Calculated properties

HSE06@PBE run on calomel (HgCl), (100) plane strained biaxially by -1% finished: computed bandgap = 3.28 eV [expt.: unstrained HgCl (I4/mmm): band gap = 3.5 eV]
PBE run on HgSnCO in No. 160 finished: computed bandgap = 0.00 eV
LDA run on SiGe in No. 156, +0.5% uniaxial deformation along [1-100] finished: computed bandgap = 0.21 eV [expt.: Si0.5Ge0.5 (alloy, amorphous): optical gap = 1.43 eV (film, hydrogenated a-Si,Ge:H, about 50 at.% Ge, magnetron sputtered, Tauc plot)]
vdW-DF-C09 run on CdHgZn2Te4 in No. 160, biaxially strained by +2.25% in the (0001) plane, cell otherwise fixed finished: computed bandgap = 0.31 eV